Calculated properties

amorphous indium-zinc oxide (1:1 In:Zn), O atom (neighbours Zn at 1.99 Å (which has 4 O), Zn at 2.02 Å (4 O), Zn at 2.07 Å (4 O), In at 2.11 Å (5 O); 2.87 Å from the defect) at an O vacancy (charge +1; the missing O was bonded to 4 In; nearest metals In at 1.9 Å, In at 2.2 Å, In at 2.7 Å, In at 2.7 Å and Zn at 3.1 Å) by LAK on r2SCAN geometries (remark: not checked against measurements; a learned potential made the glass; it may ionize in a larger cell; this form is never the stable one in HSE06) => isotropic ¹⁷O hyperfine coupling -65.6 MHz, principal ¹⁷O hyperfine value (smallest in size) -54.7 MHz, principal ¹⁷O hyperfine value (middle in size) -54.7 MHz, principal ¹⁷O hyperfine value (largest in size) -87.4 MHz
amorphous SiO₂ film surface with an areal OH density of 4.1/nm², reaction O-H* + SiH2I2 → O-SiH2I* + HI, slab cell with a surface area of 1.45 nm² by optB88-vdW//r2SCAN+rVV10 (remark: not checked against measurements; one patch of a glass that a learned potential made; the slab has a lower form) => reaction energy (from the separated reactants to the adsorbed products) -0.81 eV, reaction energy (from the separated reactants to the separated products) -0.54 eV, desorption energy of the gaseous product 0.27 eV
gaseous SiH3(CH2Ph), name: (benzyl)silane by binary-encounter-Bethe (BEB) theory on Hartree-Fock orbitals with an ωB97M-V threshold (remark: not checked against measurements) => peak total electron-impact ionization cross section 19.1 Å², electron energy at the peak of the ionization cross section 71 eV
polar orthorhombic (Pca21) Hf₀.₅Zr₀.₅O₂ with Sr on 3.12% of the cation sites and compensating vacancies on 1.56% of the O sites, stress-free, single Zr₁₆Hf₁₅SrO₆₃ special quasirandom structure, collective polarization reversal through the nonpolar tetragonal intermediate by r2SCAN+rVV10 (remark: not checked against measurements) => switching barrier 55.3 meV per formula unit, energy of the reversed state relative to the start, with the dopants left in place 29.7 meV per formula unit, spontaneous polarization (half the charge switched along c) 48.4 μC/cm²
low-density a-InGaZnO₄ model with ρ = 4.75 g·cm⁻³, In atom (bonded to 5 O; 2.74 Å from the defect) at interstitial H (charge -1; as a hydroxyl; nearest metals In at 2.7 Å, In at 2.8 Å, In at 2.8 Å, Ga at 2.8 Å and Ga at 2.9 Å) by LAK on r2SCAN geometries (remark: such values missed their lab check, which had only other elements; a learned potential made the glass; it may ionize in a larger cell; metals trap two of the electrons, and in HSE06 such forms are almost never as stable as charge +1; includes a lasting rearrangement of the glass) => quadrupole coupling C_Q of ¹¹⁵In -382 MHz
NH₂/NH-terminated a-Si₃N₄ (4.3 NH₂ nm⁻², 4.3 NH nm⁻²), N atom (bonded to 2 C and Ti; one of 3 alike) of intact adsorbed Ti(NMe2)4, adsorbed at a surface density of 0.86 × 10¹⁴ per cm² by HSE06 ΔSCF on r2SCAN+rVV10 geometries (remark: its lab check passed, but had no case like this; one small patch, and a learned potential made the glass; the surface is metastable, as it has a lower form; partly dissociated, with a bond stretched by over 18%; a bond of the surface opens) => core-level N 1s binding energy (from the vacuum level of the adsorbate-free surface, calibrated to one measured line) 402.41 eV, core-level N 1s binding-energy shift (relative to the substrate's own line) 1.34 eV
EI fragmentation SiCl(OH) + e⁻ → [OH]⁺ + SiCl + 2e⁻ (gas phase) by r2SCAN-D4//ωB97X-D3(BJ) (remark: not checked against measurements) => thermochemical threshold energy at 0 K 18.14 eV
the aqueous conversion of [Sr(C3H2O4)(H2O)6] (square antiprismatic, singlet, ligand bound by 2 carboxyl O) to [Sr(C3H2O4)(H2O)7] (square antiprismatic, singlet, ligand bound by 1 carboxyl O), balanced by liquid water; ligand, in any protonation state: malonate by LC-ωPBE-D3(BJ)/SMD//B3LYP-D4 with no outer waters (remark: not checked against measurements) => standard Gibbs energy change at 25 °C 3.9 kJ/mol